First-principles data

At the strained cells' levels (r²SCAN, without spin-orbit coupling) level, AuBiSe (space group Pca2$_{1}$) shows an electrons' deformation potential of 1.2 eV.